compound	symmetry	functional	mean distance from the Ge site to its 9 nearest neighbours [Å]
monoclinic Pd8Ge2Bi	C2/m, monoclinic	r2SCAN meta-GGA	2.555